compound	symmetry	system	theory	remark	result
cubic Y2O3	-	aluminum-on-yttrium substitution, charge +1, spin 1/2, on the Y site with 6 O at a mean 2.28 Å, about C1 symmetry, nucleus: Y with 6 O at 2.23 to 2.40 Å, 2.34 Å from the atom with the most spin	PBEsol on HSE06 geometries	the isotropic part lacks core polarization	A_iso(⁸⁹Y) 4.02 MHz; anisotropic ⁸⁹Y hyperfine parameter b (A∥ = a + 2b) -0.08 MHz
initially bare TiN(100), then modified (N replaced by 3 F: 1.4 per nm²)	-	recoil ejection of Ti from the surface, kick along the outward normal to the Ti atom, which has 4 Ti-N and 1 Ti-F bonds to the surface and lies 2.04 Å below the highest atom, 0.71 nm² cell at 0 K, one trajectory after a recoil of 9.235 eV	r2SCAN molecular dynamics	-	spin moment inside the atomic spheres of the titanium at 8.86 fs 0.00 μB; spin moment inside the atomic spheres of the titanium at 18.52 fs 1.29 μB; spin moment inside the atomic spheres of the titanium at 27.3 fs 1.63 μB; spin moment inside the atomic spheres of the titanium at 39.45 fs 1.97 μB; spin moment inside the atomic spheres of the titanium at 54.19 fs 2.18 μB; spin moment inside the atomic spheres of the titanium at 68.17 fs 2.31 μB
O3 adsorbed on the Ir(111) surface with 1.9 preadsorbed EtCp ligands per nm²	-	supercell area of 1.61 nm²	r2SCAN+rVV10//rev-vdW-DF2	the same calculation in rev-vdW-DF2 missed its lab check on clean surfaces; includes a transfer of charge that depends on the cell, and is probably overstated; an adsorbed state may be short-lived; only a state on top of the layer, and a chemisorbed one may have been missed; it may split as it lands	adsorption energy E_ads (negative = bound) -0.90 eV
InP	-	chromium-on-indium substitution	DD-RSH-CAM	may be too deep; unreliable, as a larger cell changes the relaxation energy greatly; this method missed its lab check on levels	lattice reorganization energy λ (e⁻ capture, initial q = 0) 0.26 eV
magnesium substituting for tungsten at the (211) twin boundary in C11b WSi2	-	solute coverage of one atom per 0.85 nm²	r2SCAN meta-GGA	not checked against measurements	solute-induced change in the work of separation per solute atom in the Rice-Wang model, solute staying where cleavage leaves it (negative = embrittling) -2.04 eV; areal change in separation energy caused by the solute, with no solute rearrangement to other sites on the fracture surface -0.38 J/m^2; free surface segregation energy E_seg (bulk WSi2 substitutional reference, solute not moved from its as-cleaved site, exothermic negative) -3.18 eV
RhF6* → RhF5* + F* on Rh(111) precovered with 9.9 H/nm²	-	supercell area of 1.01 nm²	harmonic transition-state theory on optB88-vdW//rev-vdW-DF2	the same calculation in rev-vdW-DF2 missed its lab check on clean surfaces' barriers; any barrier to entering the layer is left out; may be too fast, as any rise to the separated fragments isn't counted	decadic logarithm of the reactive sticking coefficient at 300 °C in the absence of blocking by the layer 0.0
AlN	-	titanium-on-aluminum substitution, charge -1, spin 1, about C3v symmetry, nucleus: Al with 4 N at 1.84 to 1.92 Å, 3.22 Å from the atom with the most spin, mean of 3 alike	HSE06 hybrid DFT	-	²⁷Al quadrupolar coupling constant -5.40 MHz; quadrupole asymmetry parameter 0.57; Voronoi atomic spin population ρ 0.011 electrons; local s-channel spin population (PAW-sphere projection) 0.001 electrons; site-projected net spin of p character (PAW sphere) 0.002 electrons; N_d↑ − N_d↓ in the atom's PAW sphere 0.002 electrons
amorphous In-Ga-Zn-O (In:Ga:Zn = 2:1:3)	-	O atom (neighbours Zn at 2.00 Å (which has 4 O), In at 2.09 Å (5 O), In at 2.10 Å (5 O), Zn at 2.14 Å (5 O)), quenched structure 7, no defects, broadening of 1 eV, energy axis shifted so the ZnO peak matches experiment	LAK with a full core hole on r2SCAN geometries	such values missed their lab check; a learned potential made the glass	O K-edge XANES onset energy at σ = 0.25 Mb 531.59 eV; normalized first moment of the O K-edge XAS spectrum over 528–548 eV 538.36 eV; energy position of peak 1 of 3 in the O K-edge X-ray absorption near-edge structure 533.7 eV; O K-edge photoabsorption peak location (no. 2 of 3) 537.8 eV; O K-edge absorption peak energy (3rd of 3 peaks) 542.3 eV
zinc on the silicon site near the interface of a-SiO2 on a-InGaZnO4	-	2.3 Å into the amorphous SiO2 from interface 1, at a site bonded to 4 O, Fermi level at the VBM of amorphous InGaZnO4, against hcp Zn and Si	HISS	one site in one model; includes a wider rearrangement of the stack; not converged with the cell's size; a hybrid's energy for a metal is a doubtful reference; not checked against measurements	ΔE_f, charge state +2 5.33 eV; ΔE_f, charge state +1 6.63 eV; ΔE_f, charge state 0 8.43 eV
otherwise clean Ge0.875Sn0.125(001)-(2×1) coherently strained to Ge (−1.9% strain)	-	reaction Cl* + H* → HCl(g) (recombinative desorption) at neighbouring atoms of two dimers in one row (Ge-Cl and Ge-H), 2.56 nm² supercell	r2SCAN+rVV10	one random arrangement of the alloy; the saddle may be that of another motion	zero-point correction to the activation barrier -0.03 eV
bare RuAl(110)	-	ordered monolayer of the carboxylic acid C13H10O2 (R-COOH → RCOO* + ½ H2, R = biphenyl-4-yl), 3.19 molecules per nm², 2 per cell	rev-vdW-DF2	not checked against measurements; r2SCAN+rVV10's magnetism here may be an artefact	energy change per molecule on reaction of the gas with the uncoated surface (negative if energy is released) -1.87 eV; grafting energy per unit area from the vapour onto the ungrafted surface (negative = favourable) -6.0 eV/nm²; φ (uncoated substrate) 4.96 eV
m-HfO2	-	indium–scandium complex (In_Hf–Sc_Hf), charge -1, spin 1/2, about C1 symmetry, nucleus: Hf with 7 O at 2.05 to 2.25 Å, 2.1 Å from the atom with the most spin	PBEsol on HSE06 geometries	a lower, rearranged state exists	Voronoi atomic spin population ρ -0.007 electrons
amorphous GaZnO_x (Ga/Zn = 1/5)	-	O atom (bonded to 1 Ga and 3 Zn at 1.85 to 2.11 Å), undefected host, quenched structure no. 3	LAK on r2SCAN geometries	such values missed their lab check; a learned potential made the glass	¹⁷O quadrupolar coupling constant C_Q -2.88 MHz
amorphous InGaO_x (In/Ga = 1/2)	-	O atom (bonded to 1 In and 2 Ga at 1.79 to 2.08 Å), undefected host, quenched structure no. 7	r2SCAN with semicore states	such values missed their lab check; a learned potential made the glass	¹⁷O quadrupolar coupling constant C_Q 5.43 MHz
SiH3N(CH3)2/NbSi2(10-12) (Si termination, CH3O precoverage 3.9 nm⁻²)	-	supercell area of 1.53 nm²	rev-vdW-DF2	this method missed its lab check on clean surfaces; an adsorbed state may be short-lived; it may split as it lands	adsorption energy relative to that on the clean surface (positive = destabilized) 0.52 eV
diamond (C)	-	divacancy (V_C–V_C), charge -1, spin 1/2, about Cs symmetry, nucleus: C with 4 C at 1.54 to 1.55 Å, 2.46 Å from the atom with the most spin, mean of 2 alike	PBEsol on HSE06 geometries	may be spin-contaminated	A_iso(¹³C) 19.1 MHz; dipolar part of the ¹³C hyperfine interaction, (A∥ − A_iso)/2 2.55 MHz; Voronoi atomic spin population ρ 0.020 electrons
H-terminated Ge(100)-(2×1) (one H per dimer atom)	-	etch step (*Ge)2(*GeH)GeH + H2O(g) → (*Ge)2GeH(OH) + *GeH2 (H2O breaking the Ge-Ge dimer bond), cell area 1.28 nm²	r2SCAN+rVV10	not checked against measurements	initial-state adsorption energy E_ad (negative for binding) -0.26 eV
the aqueous cleavage of the Si-H bond of SiF3-H by HF with H3O⁺	-	3 further explicit waters, etchant at 1 mol/L, its parts already together, associative path	r2SCAN-D4/SMD//B3LYP-D4	this method missed its lab check; the change with temperature is unreliable	log₁₀(k_TST/s⁻¹) per bond (80 °C, [preassociated etchant] = 1 M) 2.2
SiO2 on the polar planes of SiC (4H polytype)	-	Si atom (bonded to 4 C at 1.79 to 1.90 Å; bonded to the added C; 5.8 Å into the 4H-SiC from the interface at the Si face (0001) of 4H-SiC) at interstitial C (charge 0; spin moment 2 μB; 6.8 Å into the 4H-SiC from the interface at the Si face (0001) of 4H-SiC) in a stack	HSE06 ΔSCF	atoms' shifts narrowly missed their lab check; one small model of the interface; the mean of any spin-split line; the frozen core made Si's shifts 12% too large in test molecules	Si 2p core-level shift (CLS) referenced to the average binding energy inside the 4H-SiC with the defect absent -0.26 eV
N2H4* dissociation to NH2NH* + H* on CH2CHCH2/Ru(0001) with 2.9 CH2CHCH2 species/nm²	-	supercell area of 1.02 nm²	rev-vdW-DF2	-	breaking N-H bond distance at the TS 1.49 Å; absolute value of the transition-state imaginary frequency, frozen slab 1187 cm^-1; net QTAIM charge on the adsorbate in the transition state -0.21 e; ZPE(TS) − ZPE(reactant state) -0.25 eV
Si2N2O	-	struck Si lattice atom, sinoite structure, c < b < a, PKA bonded to 3 N and 1 O, 200-atom cell, 0 K, recoil along [-0.25 0.69 1], 46° from the nearest bond direction, impact parameter 0.5 Å to the O atom 3.3 Å ahead	r2SCAN molecular dynamics	-	maximum kinetic energy of any atom other than the PKA at a recoil energy of 11.9 eV 1.9 eV; maximum kinetic energy of any atom other than the PKA at a recoil energy of 14.3 eV 1.8 eV; maximum kinetic energy of any atom other than the PKA at a recoil energy of 17.2 eV 1.5 eV; maximum kinetic energy of any atom other than the PKA at a recoil energy of 20.6 eV 1.8 eV; maximum kinetic energy of any atom other than the PKA at a recoil energy of 24.8 eV 2.3 eV; maximum kinetic energy of any atom other than the PKA at a recoil energy of 29.7 eV 2.8 eV
amorphous In-Ga-Zn oxide (In:Ga:Zn = 1:3:2)	-	O atom (bonded to 2 Ga and 1 Zn at 1.82 to 1.99 Å), defect-free, quenched sample 6	LAK on r2SCAN geometries	such values missed their lab check; a learned potential made the glass	¹⁷O quadrupolar coupling constant C_Q -4.31 MHz
(0001) surface of GaN with an F : top-Ga ratio of 3 : 4	-	ligand transfer F* + AlCl(CH3)2 → CH3* + AlFCl(CH3), which hands CH3 to a top Ga atom (originally bonded to 3 N and 3 F), 1.40 nm² supercell	r2SCAN+rVV10	the polar slab has an unscreened field	Bader atomic charge of the reacting gallium atom in the transition-state structure 1.57 e; Bader atomic charge of the reacting fluorine atom in the transition-state structure -0.76 e; Bader atomic charge of the reacting aluminum atom in the transition-state structure 2.45 e; Bader atomic charge of the reacting carbon atom in the transition-state structure -0.54 e
zinc-blende Si0.5Ge0.5	F-43m, #216	chromium at an interstitial site, an ordered alloy, charge +1, spin 5/2, about Td symmetry, nucleus: Ge with 4 Si at 2.39 to 2.40 Å, 4.9 Å from the atom with the most spin, mean of 4 alike	PBEsol on HSE06 geometries	the isotropic part lacks core polarization	⁷³Ge isotropic HF parameter a -1.98 MHz; b(⁷³Ge) (hyperfine tensor with A∥ = a + 2b) -0.18 MHz